Computed values

Task: estimate the r²SCAN+rVV10 with HSE06 band edges result for P2/c YTaO4(010) deposited on Fd-3m Ge(111).
Answer: hole barrier from YTaO4 into Ge -4.78 eV and electron barrier from Ge into YTaO4 0.182 eV

Q: What does r²SCAN+rVV10 with HSE06 band edges give for F-43m CdTe(111)A deposited on P63/mmc MoTe2(0001), lattice match 2?
A: The hole barrier from CdTe into MoTe2 is 0.297 eV and the electron barrier from MoTe2 into CdTe is 0.380 eV.
Experimentally, the interface of MoTe2 with CdTe (zincblende) has a valence band offset of 0.03 eV (MoTe2's edge is the higher, textured CdTe(111) film on MoTe2(0001), photoemission).

Q: What does r²SCAN+rVV10 with HSE06 band edges give for P3121 Se(10-10) deposited on R3m BaTiO3(11-20)?
A: The hole barrier from Se into BaTiO3 is 1.50 eV and the electron barrier from BaTiO3 into Se is -0.592 eV.

Q: What does r²SCAN+rVV10 with HSE06 band edges give for P4/nmm Bi2OS2(001) deposited on F-43m GaSb(100)?
A: The hole barrier from Bi2OS2 into GaSb is -1.53 eV and the electron barrier from GaSb into Bi2OS2 is -1.21 eV.

Q: What does r²SCAN+rVV10 with HSE06 band edges give for P21/c SrNb2O6(010) deposited on Fd-3m Bi2Sn2O7(110)?
A: The hole barrier from SrNb2O6 into Bi2Sn2O7 is -0.655 eV and the electron barrier from Bi2Sn2O7 into SrNb2O6 is 0.345 eV.

Task: estimate the r²SCAN+rVV10 with HSE06 band edges result for I4/mcm TlInSe2(100) deposited on F-43m AlAs(111)A.
Answer: hole barrier from TlInSe2 into AlAs 0.180 eV and electron barrier from AlAs into TlInSe2 -0.852 eV

Q: What does r²SCAN+rVV10 with HSE06 band edges give for I-42m Zr3GeO8(001) deposited on P42/nmc ZrO2(001)?
A: The hole barrier from Zr3GeO8 into ZrO2 is 0.0441 eV and the electron barrier from ZrO2 into Zr3GeO8 is 0.0671 eV.

Q: What does r²SCAN+rVV10 with HSE06 band edges give for I41/a SrAu2O4(110) on P41212 SiO2(101)?
A: The hole barrier from SrAu2O4 into SiO2 is 3.46 eV and the electron barrier from SiO2 into SrAu2O4 is -0.971 eV.

Task: estimate the r²SCAN+rVV10 with HSE06 band edges result for P-3m1 MgAl2C2(10-11) on Pnma LaBO3(100), fit 2.
Answer: hole barrier from MgAl2C2 into LaBO3 3.65 eV and electron barrier from LaBO3 into MgAl2C2 -0.552 eV

Q: What does r²SCAN+rVV10 with HSE06 band edges give for Pm-3m PbTiO3(100) deposited on P4/nmm SnO(001)?
A: The hole barrier from PbTiO3 into SnO is -1.15 eV and the electron barrier from SnO into PbTiO3 is 1.32 eV.

Q: What does r²SCAN+rVV10 with HSE06 band edges give for P-3m1 TiS2(0001) deposited on P63/mmc MoSe2(0001), lattice match 2?
A: The hole barrier from TiS2 into MoSe2 is 0.0425 eV and the electron barrier from MoSe2 into TiS2 is -0.744 eV.

Task: estimate the r²SCAN+rVV10 with HSE06 band edges result for P-6m2 InSe(0001) deposited on P63/mmc MoS2(0001).
Answer: hole barrier from InSe into MoS2 0.0455 eV and electron barrier from MoS2 into InSe -0.299 eV

Task: estimate the r²SCAN+rVV10 with HSE06 band edges result for P-43m Cu3NbSe4(100) deposited on P4/nmm BiOCl(001).
Answer: hole barrier from Cu3NbSe4 into BiOCl 2.80 eV and electron barrier from BiOCl into Cu3NbSe4 1.58 eV

Task: estimate the r²SCAN+rVV10 with HSE06 band edges result for Pbam Ca2SnO4(010) deposited on Fd-3m Si(100), lattice match 3.
Answer: hole barrier from Ca2SnO4 into Si -3.81 eV and electron barrier from Si into Ca2SnO4 -0.455 eV

Q: What does r²SCAN+rVV10 with HSE06 band edges give for Fm-3m BaSe(100) deposited on R-3m RbSmO2(10-14) (remark: 4f levels left out)?
A: The hole barrier from BaSe into RbSmO2 is 0.739 eV and the electron barrier from RbSmO2 into BaSe is -1.48 eV.

Q: What does r²SCAN+rVV10 with HSE06 band edges give for C2/m Ga2O3(100) on F-43m GaAs(110)?
A: The hole barrier from Ga2O3 into GaAs is -2.53 eV and the electron barrier from GaAs into Ga2O3 is 0.333 eV.
When the interface of GaAs with Ga2O3 is measured, the valence band offset is 2.6 eV (GaAs's edge is the higher, MBE film, internal photoemission) and the conduction band offset is 0.8 eV (Ga2O3's edge is the higher, film, oxide grown by MBE, internal photoemission).